Q: What does r²SCAN give for a gallium substitutional on zinc (Ga_Zn) in Sr₂PtZn (space group Amm2, #38) (1 in 6)?
A: The unit cell dimension a is 4.420 Å, the cell parameter along the b axis is 4.551 Å, the lattice parameter c is 11.39 Å, the average of the 2 shortest interatomic distances from the doping site is 2.530 Å and the change in average atomic volume is 0.206 %.

Q: What does HISS give for Mg₄Rh₇As₆ (space group Im-3m, #229)?
A: The density of states N(E) averaged over approximately E_F ± 0.4 eV is 0.237 states/eV per atom.

Task: estimate the LAK result for a neutral palladium vacancy (V_Pd) (8-fold site) in MgY₂Pd₃Al₄ (space group P-4m2, #115) (40-atom cell, from the pure elements) (remark: doubtful: it includes the strain energy of another functional's geometry).
Answer: energy of formation 2.85 eV

Task: estimate the PBEsol+DMFT result for the (11-20) face of Mn₂IrN (space group P-6m2, #187) (9.2 Å film).
Answer: long-time d-shell moment in the paramagnet (maximum over sites) 3.618 Bohr magnetons and largest instantaneous d-shell moment m_inst 3.791 Bohr magnetons

Task: estimate the r²SCAN result for a neutral Zn vacancy (next to 10 Zn) in YNiZn11 (space group P-1) (26-atom cell).
Answer: density of states N(E) averaged over approximately E_F ± 0.4 eV 0.388 states/eV per atom

Task: estimate the GGA-PBEsol result for a neutral molybdenum vacancy (V_Mo) in TaW₂Mo (space group P4mm, #99) (32-atom cell).
Answer: density of states N(E) averaged over approximately E_F ± 0.4 eV 0.562 states/eV per atom

Q: What does DFT-LDA give for a (100) film of BaRuZnP (about 8 Å thick (on the ordered crystal's own axes))?
A: The work function is 3.10 eV.

Q: What does r²SCAN give for the (100) face of BaMgS₂ (space group Pnma, #62) (7.1 Å film)?
A: The IP is 5.23 eV.

Task: estimate the r2SCAN+SOC result for the (100) surface of SrAg3Ga (space group I4mm) (7.0 Å film).
Answer: γ_surf 0.81 J/m2

Task: estimate the r²SCAN result for a phosphorus substitutional on silicon (P_Si) (site 1 of 4) in PbSi₂C₃ (space group P3m1, #156) (1 in 12).
Answer: R(589 nm) 26.45 %, 589 nm refractive index 3.092, extinction coefficient κ (λ = 589 nm) 0.267, 193 nm refractive index 3.275 and extinction coefficient κ (λ = 193 nm) 2.346

Task: estimate the PBEsol+DMFT result for Zn₂VO₄ (space group Fd-3m, #227).
Answer: computed band gap 0.33 eV

Task: estimate the DFT-LDA result for a 2D sheet of SiSTe (space group P2₁/c, #14) (1 layer) (remark: doubtful: it includes the strain energy of another functional's geometry).
Answer: ΔE_f -0.29 eV/atom

Task: estimate the r2SCAN+SOC result for Zr₅CuSb₃ (space group P6₃/mcm, #193).
Answer: density of states N(E) averaged over approximately E_F ± 0.4 eV 0.550 states/eV per atom

Q: What does GGA-PBEsol give for a neutral nickel vacancy (V_Ni) (site 3 of 3) in PtNi₃ (space group I4/mmm, #139) (32-atom cell, Ni-rich)?
A: The energy of formation is 1.48 eV.

Q: What does GGA-PBEsol give for the (100) face of HfZrCoSi₂ (space group I-4m2, #119) (7.6 Å film)?
A: The mean nearest-neighbor separation is 2.444 Å, the extent of the slab's atomic coordinates along the surface normal is 6.325 Å and the shortest nearest-neighbor distance is 2.255 Å.

Task: estimate the CHGNet 0.3.0 (machine-learned potential) result for the (10-10) surface of U2Co3Si (space group P63/mmc) (4.4 Å film).
Answer: γ_surf 1.45 J/m2

Task: estimate the HSE result for Na₂TiO₃ (space group C2/c, #15).
Answer: computed band gap 5.46 eV

Q: What does SCAN+rVV10 give for Na substituting for W in WAlO4 (space group Cmmm) (1 in 4)?
A: The density of states N(E) averaged over approximately E_F ± 0.4 eV is 0.127 states/eV per atom.

Q: What does r2SCAN+rVV10+SOC give for Hf substituting for Zr in Zr3Mo3N4 (space group R32) (1 in 12)?
A: The density of states N(E) averaged over approximately E_F ± 0.4 eV is 0.473 states/eV per atom.

Task: estimate the HSE result for the (110) surface of Mg2NbPd3 (space group P4/mmm) (6.2 Å film).
Answer: work function 3.99 eV

Q: What does GGA-PBEsol give for the (100) face of LaPdSn₂ (space group Cmcm, #63) (9.0 Å film)?
A: The density of states N(E) averaged over approximately E_F ± 0.2 eV is 0.554 states/eV per atom.

Q: What does HSE give for a manganese substitutional on cobalt (Mn_Co) (16-fold site) in FeCo₂ (space group R3m, #160) (1 in 16)?
A: The density of states N(E) averaged over approximately E_F ± 0.4 eV is 0.321 states/eV per atom, the spin polarization ratio near the Fermi energy is -39.20 %, the total spin moment per cell is 55.83 Bohr magnetons and the largest single-site spin moment (m_max) is 3.892 Bohr magnetons.

Q: What does vdW-DF2 give for Ir substituting for Sr in Sr2SnO4 (space group P42/ncm) (1 in 8)?
A: The total spin moment per cell is 1.001 Bohr magnetons and the largest single-site spin moment (m_max) is 0.612 Bohr magnetons.

Task: estimate the vdW-DF2 result for a neutral Au vacancy (site 4 of 5) in Au14AgAl (space group P4/mmm) (32-atom cell, from the pure elements) (remark: doubtful: it includes the strain energy of another functional's geometry).
Answer: energy of formation -0.98 eV